First-principles data

- InGaZnO4 (amorphous, low density, 5.53 g/cm³), Zn atom (bonded to 4 O at 1.86 to 2.13 Å), quenched, defect-free, sample ID 5: r²SCAN (remark: such values missed their lab check; a learned potential made the glass; the sign means little, as η is near 1) electric quadrupole interaction constant C_Q(⁶⁷Zn) 26.9 MHz, asymmetry ηQ of the quadrupole coupling tensor 0.90